First-principles data

[DFT-r2SCAN] In3AsSb2 (Cmc21), (100) surface, 8.7 Å film: mean NN distance = 2.799 Å, slab thickness between the outermost nuclei = 6.369 Å, shortest interatomic distance d_min = 2.665 Å
[DFT-r2SCAN] MgYSn2(100) (I4/mmm), 9.0 Å thin film: mean NN distance = 3.197 Å, slab thickness between the outermost nuclei = 7.000 Å, shortest interatomic distance d_min = 3.154 Å
[DFT-r2SCAN] Zr2AuAl2 (P4/mbm), (100) surface, 16.4 Å film: mean NN distance = 2.676 Å, slab thickness between the outermost nuclei = 15.41 Å, shortest interatomic distance d_min = 2.522 Å
[DFT-HSE06] Sc4N2Se3(010) (C2/m), 7.3 Å thin film: mean NN distance = 2.201 Å, slab thickness between the outermost nuclei = 6.142 Å, shortest interatomic distance d_min = 1.934 Å